Computed values

Formula, Symmetry, Case, Theory, Remark, Result
Si, -, "complex formed by zinc on a lattice site and bismuth on a lattice site (ZnSi–BiSi), charge 0, spin 1/2, about Cs symmetry, nucleus: Bi with 3 Si at 2.61 to 2.63 Å and 1 Zn at 2.66 Å, part of the defect, 3.82 Å from the atom with the most spin", DD-PBE0 on HSE06 geometries, probably depends on the cell's size, site spin magnetisation (Voronoi-cell integration) 0.009 electrons
"HfO₂:Gd (Pca2₁, 12.5% cation-site substitution, 3.12% of O sites vacant for charge balance)", -, "(001) film at +2% biaxial strain, one quasi-random Hf28Gd4O62 cell, lowest unconstrained path found for polarization reversal in 32 formula units", r²SCAN+rVV10, 4f levels left out, volume per cation site (TS) 35.05 Å³; calculated bandgap (at the transition state) 4.26 eV
cleavage of the Si–Si bond in the Si cluster model SiH₂F-SiH₃ by aqueous F⁻, -, "3 further explicit waters, etchant at 1 mol/L, associative path", LC-ωPBE-D3(BJ)/SMD//B3LYP-D4, "this method missed its lab check; rough, as its top isn't a saddle", "log10 k (Eyring, per bond, k in s⁻¹, 25 °C, 1 M etchant) -1.8"
the gas-phase dissociative electron attachment e⁻ + CoCp(CO)(py) → Co(CO)(py)⁻ + Cp, -, py: pyridine, r²SCAN-D4//ωB97X-D3(BJ), not checked against measurements; a ground state's spin is unsure, thermochemical threshold at 0 K 1.76 eV
IrO2, P42/mnm, Ag migration by the interstitial mechanism, HSE06 on r²SCAN geometries, not checked against measurements; a structure wasn't relaxed in its final electronic state; a hybrid on so coarse a k-mesh is unreliable in a metal, Em along [001] 0.03 eV
wurtzite GaN, P63mc, "B on Ga's site next to interstitial N, charge 0, Cs symmetry, local vibrational mode: the 9th highest of 10, in a phonon gap", r2SCAN, "its lab check passed, but had no case like this", Δω_harm (¹⁴N → ¹⁵N at the defect N) -1.5 cm-1; ¹¹B→¹⁰B isotope shift of the harmonic frequency for the defect's B atom 2.3 cm-1; harmonic ¹⁴N → ¹⁵N isotope shift for an N atom 1.66 Å from the defect B atom -5.2 cm-1
the product complex of the gas-phase ligand exchange TiHCl3 + AlH3 → TiH2Cl2 + AlH2Cl, -, singlet, PW6B95-D3(BJ)//ωB97X-D3(BJ), not checked against measurements, 298 K enthalpy referenced to the isolated reactants -115.6 kJ/mol
"hydroxylated α-cristobalite SiO₂(101) (single silanols, 4.9 OH/nm²)", -, "band of the rock of CH2 bonded to two C (mixed with the Si-O stretch of OH bonded to Ir and Si; bend of CH bonded to two C and Ir; the 2nd highest in wavenumber of 5 such; one mode per cell) at the reacting site after the step O-H* + Ir(EtCp)(cod) → O-Ir(cod)* + EtCpH (cod = 1,5-cyclooctadiene), 1.6 nm² cell", r²SCAN+rVV10, the product may have lower forms, share of the assigned vibration in the band 37 %